Relaxed structures from a DFT study of an O vacancy near the interface of HfO2 on GaAs(110)

They can include metastable forms and reference structures, such as a clean host or a free molecule. Learned potentials proposed many of the starting structures, and made any amorphous part.

A periodic cell (As48Ga48H4Hf39O77, charge +2), relaxed in r2SCAN:
216
Lattice="11.3358 0 0 0 12.0234 0 -0.0142 0.5917 27.5038" pbc="T T T"
Ga 8.221 2.283 0.102
As 1.232 0.128 0.302
As 6.911 4.379 0.307
Ga 2.813 2.068 0.429
As 1.297 4.059 0.429
Ga 8.679 10.399 0.475
Ga 8.499 6.188 0.635
Ga 2.634 10.172 0.582
As 1.261 8.105 0.707
As 7.331 8.338 0.665
Ga 2.594 6.054 0.799
Ga 5.828 0.193 2.182
As 9.808 2.179 2.199
Ga 0.003 0.232 2.401
As 4.281 2.122 2.412
Ga 5.643 4.173 2.414
As 4.302 10.243 2.365
Ga 11.296 4.089 2.466
As 4.305 6.208 2.492
Ga 5.688 8.239 2.509
As 9.94 6.141 2.572
As 9.942 10.258 2.555
Ga 11.229 8.206 2.686
As 7.062 0.161 4.342
Ga 8.499 2.146 4.294
As 1.425 0.196 4.423
Ga 2.903 2.147 4.438
As 1.453 4.14 4.425
As 7.064 4.134 4.425
Ga 2.859 10.227 4.385
Ga 8.456 6.138 4.507
Ga 2.842 6.172 4.469
As 1.46 8.196 4.527
As 7.091 8.182 4.512
Ga 8.476 10.213 4.499
As 9.923 2.151 6.33
Ga 0.014 0.16 6.438
Ga 5.671 0.151 6.357
Ga 0.019 4.144 6.415
Ga 5.663 4.139 6.438
As 4.246 10.181 6.415
As 4.254 2.141 6.477
As 9.928 6.148 6.473
As 4.264 6.152 6.473
Ga 5.655 8.174 6.485
Ga 11.331 8.165 6.478
As 9.933 10.174 6.487
Ga 8.504 2.142 8.323
As 1.432 4.138 8.438
As 7.085 4.134 8.444
As 1.442 8.142 8.447
Ga 2.829 10.169 8.413
As 7.105 12.149 8.355
Ga 2.84 2.127 8.475
Ga 2.847 6.138 8.464
Ga 8.492 6.138 8.455
As 7.086 8.154 8.496
Ga 8.515 10.149 8.485
As 1.401 12.162 8.49
As 9.923 2.147 10.335
Ga 5.667 12.122 10.317
Ga 0.027 4.127 10.427
Ga 5.663 4.132 10.443
Ga 0.008 8.092 10.403
As 4.223 10.145 10.427
As 4.265 2.112 10.483
As 4.269 6.134 10.481
As 9.912 6.115 10.473
Ga 5.672 8.157 10.495
As 9.961 10.106 10.524
Ga 11.321 12.166 10.51
Ga 8.391 2.189 12.204
As 7.21 12.089 12.242
As 1.478 4.065 12.434
Ga 8.441 6.151 12.426
As 1.527 8.048 12.361
Ga 2.749 10.18 12.395
As 7.016 4.159 12.508
Ga 2.954 6.019 12.543
Ga 8.508 10.034 12.497
Ga 2.95 2.074 12.566
As 6.993 8.114 12.592
As 1.386 12.193 12.562
Ga 11.178 8.154 14.006
Ga 5.614 12.013 13.976
As 9.86 2.118 14.155
Ga 11.257 4.152 14.273
As 4.04 10.151 14.383
As 9.89 6.162 14.534
As 4.289 1.981 14.597
Ga 5.661 4.048 14.599
Ga 5.466 8.163 14.584
Ga 11.275 12.194 14.58
As 4.112 6.042 14.711
As 10.016 10.085 14.756
H 8.902 2.144 15.326
O 6.376 11.577 15.647
H 6.341 8.326 15.86
O 0.664 4.042 16.033
O 7.04 4.056 15.985
O 0.277 0.843 16.391
Hf 4.261 11.801 16.598
Hf 1.737 5.765 16.721
Hf 8.335 5.567 16.771
Hf 10.905 2.677 17.234
O 8.531 7.909 17.187
O 9.199 3.816 17.255
O 6.492 6.208 17.445
Hf 9.946 9.206 17.404
O 3.073 1.085 17.506
O 5.718 1.206 17.48
O 2.619 10.652 17.46
Hf 7.049 11.638 17.482
O 3.084 7.296 17.59
O 8.354 1.233 17.718
Hf 6.98 2.788 17.658
O 2.949 4.685 17.672
O 5.236 10.473 17.811
O 8.831 10.692 17.822
O 5.141 3.76 17.915
O 0.311 5.928 17.954
Hf 4.647 5.87 18.087
Hf 1.264 12.191 18.088
O 1.285 2.592 18.235
Hf 3.404 2.822 18.491
Hf 3.594 9.192 18.499
O 8.73 5.965 18.728
O 11.281 10.604 18.653
O 10.83 1.222 18.919
Hf 7.313 7.52 18.947
O 10.571 8.091 19.028
O 5.17 7.693 19.18
Hf 9.33 12.01 19.471
O 7.218 11.825 19.581
O 7.212 3.283 19.664
O 10.588 3.801 19.736
Hf 10.582 6.036 19.657
O 2.051 9.113 19.84
O 7.532 9.255 19.781
O 1.945 0.727 19.972
O 4.924 5.22 20.014
O 4.455 2.076 20.125
O 2.392 3.742 20.101
O 4.166 10.286 20.219
Hf 0.744 2.532 20.401
Hf 0.07 9.315 20.383
Hf 6.244 10.478 20.689
O 7.175 6.835 20.846
O 9.006 1.428 20.889
Hf 8.858 3.563 20.901
Hf 5.604 3.465 21.026
O 10.018 10.789 21.021
O 0.669 6.402 21.059
O 9.376 5.484 21.225
Hf 3.444 0.61 21.319
Hf 5.214 6.759 21.359
O 3.251 7.105 21.408
Hf 2.283 5.186 21.58
O 10.057 8.175 21.64
Hf 3.093 9.182 21.75
O 5.348 12.069 21.691
O 5.271 8.803 21.904
O 0.212 1.346 22.034
O 0.913 3.76 22.12
O 7.249 4.37 22.123
O 1.099 8.993 22.214
O 4.179 4.365 22.277
O 7.481 10.853 22.368
O 2.91 1.938 22.62
Hf 8.146 6.337 22.633
O 3.004 11.077 22.601
O 5.944 2.328 22.73
Hf 9.179 9.659 22.732
Hf 9.715 0.951 22.793
O 9.365 3.068 22.813
Hf 0.203 7.306 23.06
O 5.885 6.518 23.238
O 7.737 8.315 23.339
O 1.813 5.962 23.392
Hf 6.257 12.291 23.442
O 9.988 6.124 23.617
Hf 0.958 2.473 23.745
O 10.049 11.203 23.756
Hf 5.785 8.683 23.945
O 3.519 8.819 23.936
O 7.954 1.165 23.981
Hf 4.247 3.084 24.006
Hf 7.647 3.203 24.006
O 10.238 8.658 24.165
O 5.513 10.629 24.343
O 4.589 0.994 24.52
O 7.831 5.361 24.504
O 10.711 1.495 24.561
Hf 3.398 11.43 24.591
O 1.716 12.507 24.681
O 2.43 3.267 24.846
O 0.191 4.274 24.87
O 4.031 5.064 24.85
O 5.967 3.555 25.018
O 0.858 7.328 25.156
Hf 2.038 5.295 25.295
Hf 5.844 5.7 25.262
O 0.948 9.931 25.319
Hf 9.831 5.136 25.382
Hf 11.291 11.722 25.386
O 5.69 7.647 25.591
Hf 2.529 8.575 25.665
O 8.844 3.401 25.779
Hf 10.707 8.625 26.073
O 3.402 10.341 26.321
O 3.088 6.813 26.427
O 9.729 6.831 26.57
O 9.988 10.484 26.58
H 3.869 2.64 26.79
H 6.402 8.888 26.984
As 7.027 0.727 27.483

A periodic cell (As48Ga48H4Hf39O77), relaxed in r2SCAN:
216
Lattice="11.3358 0 0 0 12.0234 0 -0.0142 0.5917 27.5038" pbc="T T T"
Ga 8.216 2.29 0.088
As 1.225 0.126 0.297
As 6.898 4.384 0.293
Ga 2.808 2.067 0.435
As 1.294 4.06 0.431
Ga 8.679 10.394 0.471
Ga 8.498 6.183 0.63
Ga 2.628 10.168 0.574
As 1.246 8.105 0.704
As 7.325 8.333 0.662
Ga 2.588 6.059 0.792
Ga 5.826 0.191 2.196
As 9.801 2.179 2.201
Ga 0 0.23 2.403
As 4.275 2.121 2.42
Ga 5.641 4.175 2.414
As 4.291 10.24 2.368
Ga 11.297 4.087 2.474
As 4.293 6.207 2.495
Ga 5.682 8.237 2.514
As 9.935 6.139 2.574
As 9.938 10.253 2.556
Ga 11.233 8.202 2.7
Ga 8.496 2.146 4.307
As 1.416 0.194 4.429
As 7.056 0.158 4.357
As 1.444 4.138 4.439
As 7.056 4.135 4.43
Ga 2.854 10.222 4.404
Ga 2.899 2.145 4.454
Ga 8.457 6.138 4.52
Ga 2.838 6.171 4.489
As 7.083 8.179 4.516
Ga 8.476 10.208 4.512
As 1.448 8.194 4.558
As 9.911 2.15 6.345
Ga 5.667 0.145 6.385
Ga 0.013 4.143 6.442
As 4.235 10.176 6.436
Ga 0.004 0.155 6.455
As 4.249 2.139 6.491
Ga 5.66 4.14 6.458
As 9.918 6.147 6.491
As 4.254 6.151 6.493
Ga -0.004 8.162 6.537
Ga 5.654 8.171 6.503
As 9.922 10.169 6.502
Ga 8.495 2.139 8.355
Ga 2.813 10.153 8.448
As 7.093 12.141 8.381
Ga 2.826 2.121 8.496
As 1.426 4.139 8.459
As 7.074 4.134 8.463
Ga 2.841 6.145 8.503
Ga 8.495 6.137 8.495
As 1.416 8.133 8.528
As 7.077 8.151 8.509
Ga 8.519 10.142 8.522
As 1.391 12.154 8.496
As 9.934 2.143 10.349
Ga 5.651 12.107 10.359
As 4.237 2.102 10.503
Ga 0.025 4.14 10.466
Ga 5.629 4.125 10.464
As 4.248 6.138 10.518
As 9.899 6.116 10.507
Ga 5.656 8.164 10.518
As 4.188 10.136 10.465
As 9.963 10.094 10.54
Ga 11.32 12.148 10.533
Ga 0.026 8.082 10.56
Ga 8.385 2.174 12.213
As 7.244 12.055 12.237
As 1.461 4.098 12.481
As 7.007 4.144 12.486
Ga 8.424 6.146 12.476
Ga 2.698 10.108 12.455
Ga 2.901 2.079 12.588
Ga 2.915 6.106 12.597
As 1.401 8.042 12.593
As 7.008 8.138 12.564
Ga 8.604 10.011 12.588
As 1.378 12.171 12.583
Ga 5.623 12.01 13.947
As 9.856 2.109 14.174
Ga 11.159 4.241 14.272
As 4.066 10.157 14.399
As 9.775 6.203 14.515
As 4.301 1.976 14.582
Ga 5.664 4.05 14.572
Ga 5.518 8.172 14.565
Ga 11.215 12.135 14.575
As 4.176 6.058 14.733
As 10.035 10.01 14.687
Ga 0.293 7.992 14.844
H 8.84 2.101 15.294
O 6.402 11.591 15.62
H 6.402 8.361 15.834
O 7.044 4.008 15.982
O 0.63 4.145 16.015
O 0.315 0.854 16.361
Hf 4.299 11.839 16.601
Hf 8.337 5.497 16.736
Hf 1.679 5.934 16.742
Hf 10.954 2.716 17.123
O 8.561 7.935 17.185
O 9.195 3.762 17.279
Hf 10.034 9.166 17.302
O 6.515 6.215 17.419
Hf 7.108 11.577 17.434
O 3.104 1.128 17.509
O 5.755 1.165 17.479
O 2.65 10.695 17.466
O 2.977 4.733 17.576
O 3.109 7.332 17.635
O 8.374 1.188 17.703
Hf 6.996 2.746 17.654
O 5.271 10.458 17.795
O 8.885 10.65 17.816
O 5.172 3.757 17.914
Hf 4.655 5.876 18.035
O 0.39 5.812 18.107
Hf 1.282 12.228 18.066
O 1.285 2.623 18.201
Hf 3.386 2.901 18.449
Hf 3.613 9.222 18.474
O 8.76 5.966 18.702
O 11.309 10.642 18.655
O 10.849 1.253 18.896
Hf 7.357 7.526 18.897
O 10.626 8.09 18.998
O 5.203 7.7 19.175
Hf 9.374 12.004 19.403
O 7.248 11.809 19.544
O 7.21 3.266 19.661
Hf 10.568 6.064 19.692
O 10.584 3.814 19.794
O 2.066 9.132 19.834
O 7.543 9.235 19.807
O 1.942 0.746 19.962
O 4.895 5.226 20.002
O 4.433 2.107 20.11
O 2.373 3.783 20.07
O 4.172 10.315 20.2
Hf 0.08 9.334 20.346
Hf 0.738 2.55 20.371
Hf 6.258 10.496 20.646
O 7.197 6.818 20.812
O 9.014 1.416 20.865
Hf 8.855 3.545 20.886
Hf 5.593 3.479 21.003
O 10.025 10.794 21.008
O 0.669 6.404 21.101
O 9.366 5.469 21.243
Hf 3.454 0.62 21.283
Hf 5.231 6.809 21.28
O 3.259 7.116 21.408
Hf 2.301 5.195 21.571
O 10.059 8.166 21.607
Hf 3.089 9.196 21.724
O 5.361 12.085 21.664
O 5.266 8.83 21.884
O 0.213 1.354 22.016
O 0.948 3.757 22.123
O 7.242 4.362 22.119
O 1.097 9.004 22.202
O 4.158 4.326 22.278
O 7.489 10.865 22.347
O 2.914 1.912 22.623
Hf 8.134 6.332 22.611
O 3.016 11.084 22.58
O 5.947 2.326 22.72
Hf 9.181 9.66 22.69
Hf 9.716 0.943 22.755
O 9.363 3.054 22.804
Hf 0.206 7.308 23.038
O 5.873 6.525 23.191
O 7.733 8.321 23.31
O 1.826 5.974 23.395
Hf 6.263 12.289 23.415
O 9.982 6.136 23.613
Hf 0.968 2.46 23.723
O 10.052 11.198 23.734
Hf 5.786 8.681 23.913
O 3.514 8.842 23.933
O 7.957 1.159 23.968
Hf 4.245 3.07 23.992
Hf 7.638 3.195 23.98
O 10.226 8.664 24.144
O 5.524 10.625 24.326
O 4.598 0.983 24.514
O 10.716 1.489 24.543
O 7.824 5.356 24.486
Hf 3.409 11.418 24.567
O 1.718 12.485 24.673
O 2.429 3.256 24.844
O 4.027 5.058 24.839
O 0.19 4.276 24.863
O 5.964 3.553 25.007
Hf 5.841 5.699 25.22
O 0.847 7.328 25.154
Hf 2.035 5.288 25.281
O 0.936 9.922 25.314
Hf 9.826 5.136 25.362
Hf 11.283 11.72 25.363
O 5.696 7.644 25.563
Hf 2.52 8.574 25.651
O 8.838 3.402 25.771
Hf 10.695 8.623 26.047
O 3.393 10.34 26.312
O 3.082 6.814 26.419
O 9.719 6.827 26.559
O 9.976 10.484 26.566
H 3.864 2.637 26.797
H 6.399 8.876 26.978
As 7.026 0.726 27.492

A periodic cell (As48Ga48H4Hf39O77), relaxed in r2SCAN:
216
Lattice="11.3358 0 0 0 12.0234 0 -0.0142 0.5917 27.5038" pbc="T T T"
As 7.045 0.137 0.01
Ga 8.182 2.318 0.083
As 6.866 4.417 0.262
As 1.279 0.132 0.36
As 1.337 4.063 0.426
Ga 2.843 2.076 0.455
Ga 8.703 10.404 0.482
Ga 8.506 6.185 0.624
Ga 2.692 10.178 0.597
As 1.319 8.101 0.734
As 7.343 8.341 0.668
Ga 2.644 6.045 0.792
Ga 5.855 0.198 2.221
As 9.811 2.187 2.193
Ga 0.011 0.233 2.432
As 4.303 2.129 2.439
Ga 5.663 4.186 2.414
As 4.327 10.244 2.406
Ga 11.319 4.088 2.462
As 4.317 6.212 2.522
Ga 5.71 8.238 2.529
As 9.95 6.138 2.569
As 9.956 10.25 2.571
Ga 11.257 8.2 2.702
Ga 8.516 2.147 4.305
As 7.078 0.158 4.379
As 1.451 4.137 4.447
As 7.074 4.134 4.433
Ga 2.862 10.22 4.422
As 1.427 0.195 4.457
Ga 2.912 2.148 4.464
Ga 8.477 6.133 4.523
Ga 2.844 6.17 4.5
As 7.104 8.174 4.532
Ga 8.492 10.205 4.525
As 1.454 8.191 4.574
As 9.92 2.143 6.348
Ga 5.674 0.14 6.395
Ga 0.013 0.15 6.479
As 4.256 2.134 6.505
Ga 0.02 4.135 6.455
Ga 5.669 4.135 6.457
As 4.258 6.143 6.506
As 9.925 6.138 6.502
Ga -0.003 8.155 6.548
Ga 5.659 8.163 6.509
As 4.241 10.169 6.457
As 9.929 10.164 6.522
Ga 8.495 2.129 8.346
As 7.086 12.133 8.398
Ga 2.831 2.111 8.511
As 1.426 4.124 8.483
As 7.072 4.124 8.47
Ga 2.837 6.131 8.511
Ga 8.495 6.125 8.5
As 1.414 8.12 8.537
As 7.075 8.139 8.518
Ga 2.808 10.139 8.464
Ga 8.513 10.135 8.531
As 1.394 12.145 8.524
As 9.927 2.127 10.339
Ga 5.619 12.078 10.36
As 4.227 2.087 10.528
Ga 0.025 4.119 10.496
Ga 5.618 4.112 10.466
As 4.23 6.118 10.535
As 9.907 6.102 10.51
Ga 5.641 8.144 10.515
As 4.163 10.112 10.493
As 9.963 10.086 10.548
Ga 0.024 8.076 10.564
Ga 11.322 12.14 10.566
Ga 8.327 2.118 12.153
As 7.206 12.003 12.228
As 7.006 4.13 12.479
Ga 8.435 6.126 12.472
Ga 2.688 10.11 12.504
Ga 2.895 2.063 12.623
As 1.43 4.074 12.554
Ga 2.865 6.105 12.596
As 1.382 8.048 12.607
As 7.006 8.109 12.55
Ga 8.6 9.98 12.582
As 1.355 12.168 12.645
Ga 5.621 11.988 13.972
As 9.751 1.989 14.095
Ga 10.993 4.049 14.264
Ga 5.604 4.1 14.519
As 9.791 6.152 14.524
Ga 5.527 8.177 14.546
As 4.067 10.156 14.453
As 4.318 1.973 14.613
As 4.129 6.091 14.739
As 10.029 9.964 14.695
Ga 11.189 12.103 14.667
Ga 0.314 7.922 14.87
H 8.752 2.15 15.21
O 6.399 11.499 15.658
H 6.474 8.297 15.773
O 6.877 4.264 16.025
O 0.352 3.817 16.068
O 0.174 0.734 16.468
Hf 1.391 5.468 16.48
Hf 8.251 5.709 16.744
Hf 4.407 11.84 16.681
O 8.582 8.077 17.193
O 9.047 3.932 17.26
Hf 10.148 9.261 17.324
Hf 7.366 11.836 17.324
O 5.901 1.282 17.368
O 8.563 1.465 17.439
O 2.92 4.61 17.36
O 2.751 10.678 17.448
O 3.125 1.089 17.542
Hf 10.557 2.51 17.493
Hf 7.008 2.935 17.615
O 6.469 6.458 17.557
O 3.388 7.351 17.818
O 9.059 10.816 17.848
Hf 4.616 5.79 17.854
O 0.409 5.704 18.048
O 5.118 3.731 18.055
O 5.419 10.654 18.055
Hf 1.271 12.156 18.087
O 1.148 2.427 18.261
Hf 3.253 2.878 18.446
Hf 3.582 9.207 18.534
O 0.19 10.367 18.591
O 8.742 6.07 18.688
Hf 7.481 7.764 18.943
O 10.762 0.954 19.037
O 10.554 7.984 18.982
O 5.433 8.341 19.39
O 7.267 11.957 19.4
O 7.253 3.293 19.633
O 10.48 3.579 19.618
Hf 10.559 5.987 19.606
Hf 9.282 11.784 19.757
O 4.918 5.482 19.899
O 2.122 8.925 19.885
O 7.808 9.495 19.915
O 1.943 0.717 20.017
O 2.288 3.83 19.996
O 4.4 2.139 20.09
Hf 6.037 10.485 20.144
O 3.893 10.526 20.22
Hf 0.163 9.099 20.342
Hf 0.733 2.446 20.45
O 7.295 6.946 20.784
Hf 8.839 3.487 20.94
Hf 5.566 3.594 20.857
O 8.993 1.377 20.98
O 0.682 6.511 20.98
O 10.273 10.622 21.053
Hf 3.538 0.578 21.237
O 9.444 5.391 21.2
Hf 5.289 7.035 21.199
Hf 2.289 5.26 21.502
O 3.326 7.164 21.514
O 5.514 11.959 21.495
O 10.033 8.074 21.69
Hf 3.084 9.26 21.805
O 5.271 9.037 21.861
O 0.112 1.371 22.102
O 0.922 3.775 22.071
O 4.119 4.339 22.135
O 7.239 4.448 22.062
O 1.113 8.994 22.258
O 2.874 1.911 22.546
O 5.958 2.364 22.545
Hf 8.206 6.408 22.546
O 8.019 11.325 22.48
O 3.084 11.143 22.658
Hf 9.305 9.71 22.75
O 9.338 3.08 22.867
Hf 9.594 0.918 22.955
O 5.915 6.652 23.105
Hf 0.21 7.304 23.071
O 1.763 5.937 23.332
O 7.761 8.464 23.267
Hf 6.36 12.355 23.27
O 9.999 6.113 23.6
Hf 0.935 2.485 23.726
Hf 4.217 3.111 23.84
O 10.271 11.199 23.809
Hf 5.828 8.773 23.875
Hf 7.6 3.314 23.974
O 3.567 8.89 23.95
O 7.886 1.311 24.142
O 10.275 8.648 24.203
O 5.643 10.728 24.248
O 4.671 1.073 24.405
O 7.806 5.452 24.452
Hf 3.511 11.515 24.6
O 10.732 1.514 24.659
O 4.001 5.163 24.659
O 1.79 12.532 24.725
O 2.456 3.295 24.784
O 5.89 3.635 24.916
O 0.195 4.293 24.882
Hf 5.8 5.788 25.13
Hf 2.054 5.325 25.25
O 0.928 7.328 25.157
Hf 9.828 5.164 25.365
O 1.005 9.917 25.384
Hf 0.052 11.753 25.437
O 5.706 7.721 25.522
Hf 2.602 8.608 25.68
O 8.794 3.484 25.777
Hf 10.769 8.644 26.101
O 3.48 10.382 26.33
O 3.15 6.811 26.423
O 9.763 6.839 26.576
O 10.034 10.488 26.614
H 3.872 2.631 26.796
H 6.411 8.88 26.988

A periodic cell (As48Ga48H4Hf39O77, charge -2), relaxed in r2SCAN:
216
Lattice="11.3358 0 0 0 12.0234 0 -0.0142 0.5917 27.5038" pbc="T T T"
As 7.034 0.121 0.007
Ga 8.171 2.306 0.048
As 6.849 4.398 0.25
As 1.257 0.112 0.366
As 1.303 4.05 0.415
Ga 2.811 2.064 0.461
Ga 8.7 10.377 0.458
Ga 8.498 6.161 0.596
Ga 2.673 10.155 0.593
As 1.297 8.078 0.739
As 7.326 8.321 0.662
Ga 2.625 6.024 0.784
Ga 5.832 0.196 2.216
As 9.779 2.186 2.189
Ga 11.315 0.232 2.433
As 4.273 2.131 2.444
Ga 5.641 4.188 2.406
As 4.296 10.244 2.411
Ga 11.292 4.087 2.459
As 4.285 6.211 2.526
Ga 5.685 8.238 2.524
As 9.917 6.137 2.567
As 9.927 10.244 2.572
Ga 11.236 8.195 2.708
Ga 8.48 2.163 4.302
As 7.04 0.171 4.379
As 7.032 4.148 4.441
Ga 2.823 10.232 4.431
As 1.385 0.21 4.465
Ga 2.875 2.164 4.472
As 1.411 4.155 4.452
Ga 8.438 6.148 4.525
Ga 2.808 6.188 4.511
As 7.063 8.189 4.536
Ga 8.459 10.217 4.533
As 1.408 8.206 4.602
As 9.868 2.176 6.348
Ga 5.628 0.165 6.397
Ga 11.298 0.181 6.494
As 4.206 2.163 6.517
Ga 5.62 4.167 6.475
Ga 11.303 4.172 6.46
As 4.206 6.178 6.524
As 9.865 6.171 6.517
Ga 5.616 8.194 6.519
As 4.189 10.196 6.468
As 9.872 10.197 6.549
Ga 11.281 8.187 6.591
Ga 8.432 2.173 8.349
As 7.018 12.176 8.404
Ga 2.757 2.167 8.521
As 1.362 4.184 8.484
As 7.003 4.17 8.497
Ga 2.778 6.19 8.541
Ga 8.436 6.172 8.534
As 7.013 8.188 8.535
Ga 2.742 10.178 8.481
As 1.332 12.189 8.538
As 1.335 8.169 8.599
Ga 8.46 10.18 8.584
As 9.879 2.182 10.318
Ga 5.501 12.159 10.348
As 4.118 2.162 10.547
Ga 5.53 4.184 10.505
Ga 11.303 4.183 10.513
As 9.842 6.162 10.544
Ga 5.558 8.214 10.531
As 4.064 10.175 10.514
As 4.143 6.194 10.574
As 9.882 10.143 10.623
Ga 11.253 12.184 10.591
Ga 11.299 8.134 10.684
Ga 8.272 2.186 12.125
As 7.086 12.109 12.169
As 6.972 4.206 12.48
Ga 8.369 6.237 12.524
As 6.949 8.22 12.531
Ga 2.543 10.127 12.534
As 1.352 4.164 12.573
Ga 2.779 2.121 12.671
Ga 2.758 6.21 12.665
Ga 8.493 10.147 12.685
As 1.229 12.207 12.697
As 1.22 8.106 12.806
Ga 5.517 12.044 13.929
As 9.686 2.173 14.056
Ga 10.873 4.238 14.242
As 3.996 10.195 14.417
Ga 5.557 4.136 14.507
Ga 5.489 8.236 14.527
As 4.246 2.032 14.629
As 9.71 6.306 14.575
As 4.13 6.134 14.75
Ga 10.976 12.212 14.685
As 9.305 10.553 14.955
H 8.606 2.343 15.088
Ga 0.496 7.679 15.298
O 6.278 11.45 15.596
H 6.418 8.378 15.769
O 0.296 3.729 16.013
O 6.723 4.313 16.167
O 0.195 0.74 16.466
Hf 1.483 5.242 16.473
Hf 4.469 11.773 16.685
Hf 8.246 5.711 16.767
Hf 7.594 11.805 17.045
O 9.04 3.922 17.232
O 8.638 8.065 17.203
Hf 10.271 9.175 17.248
O 6.021 1.236 17.262
O 8.676 1.468 17.32
O 3.149 4.438 17.262
O 2.777 10.613 17.447
Hf 10.6 2.491 17.464
O 3.186 1.025 17.558
Hf 7.084 2.871 17.62
O 6.53 6.53 17.611
Hf 4.722 5.712 17.791
O 9.185 10.797 17.85
O 3.553 7.28 17.909
O 5.392 10.564 18.04
O 0.545 5.556 18.082
Hf 1.299 12.109 18.059
O 1.204 2.402 18.242
O 5.243 3.654 18.378
Hf 3.306 2.793 18.47
Hf 3.653 9.183 18.541
O 0.268 10.32 18.588
O 8.813 6.061 18.691
O 10.656 7.922 18.946
O 10.813 0.916 19.039
Hf 7.587 7.799 18.959
O 7.331 11.93 19.207
O 5.55 8.393 19.438
O 7.38 3.184 19.634
O 10.528 3.533 19.597
Hf 10.643 5.93 19.568
Hf 9.31 11.712 19.711
O 4.979 5.524 19.891
O 2.189 8.887 19.9
O 1.991 0.685 19.997
O 2.343 3.799 19.976
O 7.906 9.541 19.972
O 4.432 2.058 20.132
Hf 6.113 10.521 20.052
O 3.937 10.513 20.229
Hf 0.222 9.063 20.309
Hf 0.778 2.4 20.422
Hf 5.606 3.609 20.677
O 7.372 6.941 20.78
Hf 8.912 3.44 20.94
O 9.033 1.326 20.978
O 0.743 6.478 20.968
O 10.333 10.58 21.037
Hf 3.579 0.514 21.225
O 9.523 5.351 21.185
Hf 5.361 7.058 21.177
Hf 2.356 5.23 21.479
O 3.392 7.13 21.532
O 5.589 11.939 21.457
O 10.072 8.026 21.67
Hf 3.131 9.225 21.806
O 5.291 9.024 21.898
O 0.981 3.738 22.05
O 7.287 4.423 22.003
O 0.155 1.339 22.087
O 4.181 4.284 22.074
O 1.155 8.96 22.256
O 2.904 1.859 22.541
O 6.037 2.342 22.543
Hf 8.273 6.365 22.515
O 8.071 11.3 22.483
Hf 9.35 9.681 22.712
O 3.136 11.104 22.673
Hf 9.633 0.885 22.937
O 9.383 3.048 22.879
Hf 0.251 7.267 23.038
O 5.976 6.629 23.087
Hf 6.407 12.336 23.244
O 1.8 5.9 23.312
O 7.81 8.44 23.26
O 10.048 6.076 23.597
Hf 0.995 2.445 23.698
Hf 4.271 3.081 23.768
O 10.322 11.163 23.79
Hf 7.593 3.275 23.9
Hf 5.888 8.755 23.869
O 3.599 8.874 23.978
O 7.929 1.282 24.137
O 10.31 8.615 24.176
O 5.693 10.708 24.256
O 4.714 1.045 24.382
O 7.849 5.393 24.414
O 10.787 1.48 24.644
O 4.035 5.16 24.607
Hf 3.572 11.478 24.603
O 1.837 12.478 24.74
O 2.518 3.268 24.754
O 5.913 3.613 24.902
O 0.243 4.248 24.867
Hf 5.839 5.762 25.074
O 0.956 7.292 25.146
Hf 2.094 5.289 25.219
Hf 9.862 5.106 25.347
O 1.019 9.874 25.396
Hf 0.083 11.722 25.42
O 5.745 7.685 25.51
Hf 2.62 8.576 25.678
O 8.815 3.451 25.787
Hf 10.777 8.606 26.071
O 3.49 10.355 26.349
O 3.163 6.776 26.429
O 9.762 6.798 26.555
O 10.031 10.448 26.597
H 3.845 2.617 26.812
H 6.392 8.867 26.983
